First-principles data

r²SCAN gives an O atom (bonded to 2 In and 1 Zn; 3.31 Å from the defect) at an O vacancy (charge 0; the missing O was bonded to 1 Ga and 2 Zn; nearest metals Ga at 1.4 Å, Zn at 1.6 Å, Zn at 2.4 Å, Zn at 3.2 Å and In at 3.5 Å) in low-density a-InGaZnO4 (ρ = 5.24 g/cm³) (remark: not checked against measurements; a learned potential made the glass; with the core hole its sign may differ) an initial-state O 1s core-level binding energy shift relative to the O average in the defect-free film of 0.12 eV and an initial-state chemical shift of the O 1s XPS binding energy from the same atom's defect-free value of 0.29 eV.